DFT results

Cs2CaPuI6 (space group Fm-3m, no. 225); r2SCAN+U; E_f -1.71 eV per atom
C8H15F3N4O4 (space group P21, no. 4); r2SCAN+rVV10; E_f -0.64 eV per atom
La3Mg11 (space group Immm, no. 71); DFT (r2SCAN); E_f -0.07 eV per atom
ScNi2Sn3 (space group I4/mmm, no. 139); DFT (r2SCAN); E_f -0.29 eV per atom
SbCl4F (space group I-4); r2SCAN+rVV10; E_f -1.23 eV per atom
Mg5AuGa2 (space group Pbam, no. 55); DFT (r2SCAN); E_f -0.26 eV per atom
Ti2MnIn (space group P4/mmm, no. 123); DFT (r2SCAN); E_f -0.20 eV per atom
Hf2MoZn2 (space group Cmmm, no. 65); DFT (r2SCAN); E_f -0.14 eV per atom
Ba2LaV3O11 (space group P21/c, no. 14); DFT (r2SCAN); E_f -3.13 eV per atom
In6Bi (space group R-3, no. 148); DFT (r2SCAN); E_f 0.01 eV per atom
GdOs2GeSi (space group I4mm, no. 107); DFT (r2SCAN); E_f -0.60 eV per atom
Y3Rh7P4 (space group C2/m, no. 12); DFT (r2SCAN); E_f -1.17 eV per atom